RuPSe [P21/c] by DFT-PBEsol -> minimum optical phonon frequency ω$_{min}$ at the Γ point (imaginary modes negative) 133.3 cm⁻¹
NiAs-type SnPt [P6$_3$/mmc, No. 194], +1.5% biaxial strain in the (0001) plane, other dimensions held by HISS -> minimum optical phonon frequency ω$_{min}$ at the Γ point (imaginary modes negative) 71.78 cm⁻¹
PbAl$_2$Fe$_3$ [P$\bar{3}$m1, No. 164] by DFT-PBEsol -> minimum optical phonon frequency ω$_{min}$ at the Γ point (imaginary modes negative) 136.6 cm⁻¹
CaSrNBr [P6$_3$mc, No. 186] by DFT (r2SCAN) -> minimum optical phonon frequency ω$_{min}$ at the Γ point (imaginary modes negative) 50.82 cm⁻¹, average ε$_∞$ 4.568, direction-averaged n(0) 2.137